At the GGA-PBEsol level, Cr2Fe3Sn3 [Pmmm] shows a ΔH<sub>f</sub> of 0.28 eV atom⁻¹. At the PET-OMat-S (machine-learned potential) level, WV2SnS8 [P2/m] (remark: doubtful: it includes the strain energy of another functional's geometry) shows a ΔH<sub>f</sub> of -0.56 eV atom⁻¹. According to rVV10, AlGe<sub>3</sub>H<sub>12</sub>N [R3m, no. 160] has a ΔH<sub>f</sub> of 0.07 eV atom⁻¹. At the PET-OMat-S (machine-learned potential) level, CuGa<sub>2</sub>NiPd<sub>4</sub> [P4/mmm, no. 123] shows a ΔH<sub>f</sub> of -0.44 eV atom⁻¹. According to mBEEF, Au<sub>2</sub>ClF<sub>3</sub> [P-1, no. 2] (remark: doubtful: it includes the strain energy of another functional's geometry) has a ΔH<sub>f</sub> of -0.82 eV atom⁻¹. According to GGA-PBEsol, IrO<sub>3</sub>Ru [Pm-3m, no. 221] (remark: doubtful) has a ΔH<sub>f</sub> of 0.37 eV atom⁻¹. According to r²SCAN, C<sub>2</sub>TaV<sub>2</sub> [R-3m, no. 166] has a ΔH<sub>f</sub> of -0.63 eV atom⁻¹. In the lab, Cu2SnTe3 (phase not stated) shows a formation enthalpy of -118.7 kJ/mol, or -0.205 eV/atom (298 K, EMF). At the GGA-PBEsol level, Cu<sub>2</sub>SnTe<sub>3</sub> [Cmc2<sub>1</sub>, no. 36] shows a ΔH<sub>f</sub> of -0.08 eV atom⁻¹.